Within DFT-HSE06, TiBr<sub>2</sub>Cl (#38) is found to have a calculated smallest direct band-gap energy E<sub>g</sub>,dir of 2.43 eV.